When [Zr(C₃H₂O₄)(OH)₃(H₂O)]⁻ dissolved in water (distorted octahedral, singlet, ligand bound by 2 carboxyl O; ligand, in any protonation state: malonate) is calculated with ωB97M-V/SMD//B3LYP-D4 with no outer waters, the smallest Zr–O_carboxyl WBI is 0.45, the maximum Zr–O(carboxyl) Wiberg bond index (WBI) is 0.47, the minimum Zr–OH Wiberg bond order is 0.81, the maximum Zr–OH Wiberg bond index is 0.84 and the Zr–O(H2O) WBI is 0.25.